Calculated properties

ScMgZr<sub>4</sub> (P2<sub>1</sub>/m)
functional: r2SCAN
V/N: 23.3 Å³/atom

Na<sub>3</sub>ReF<sub>8</sub> (I4/mmm)
functional: r2SCAN
V/N: 11.9 Å³/atom

NaRaBS<sub>3</sub> (C2/m)
functional: r2SCAN
V/N: 24.0 Å³/atom

Sr2Ag2Ge (C2/m)
functional: r2SCAN
V/N: 28.7 Å³/atom